Simulation summary

| formula | symmetry | method | formation energy [eV per atom] | experimental value |
|---|---|---|---|---|
| CuInZrTe4 | Pc | r²SCAN+rVV10 | -0.5 | - |
| Li₂₇Mg₆Mn₅N₂₂ | P1 | r²SCANh | -0.6 | - |
| MnS | R3̄m | r²SCAN+rVV10 | -1.0 | MnS (amorphous): formation enthalpy = -213.8 kJ/mol (298 K, pink form) |
| LuYCo₂C₂ | P4₂/mcm | DFT (r2SCAN) | -0.4 | - |
| YFeCuGe2 | P21/m | DFT-PBEsol | -0.5 | - |
| FeCoPd₄Be₆ | P4/mmm | DFT (r2SCAN) | -0.4 | - |
| La₂ZnNiS₆ | P2₁/c | r²SCAN+rVV10 | -1.5 | - |
| Ca₃LaFe₄Si₄ | P4mm | DFT (r2SCAN) | -0.4 | - |
| In₂AlO₄ | P2/m | DFT (r2SCAN) | -2.2 | - |
| W₃Ge₂ | I4/mmm | DFT (r2SCAN) | 0.1 | - |
| Mn₃Ni₃N₂ | C2 | DFT (r2SCAN) | -0.1 | - |
| Ti2VCoZnSi | P4/nmm | DFT (r2SCAN) | -0.3 | - |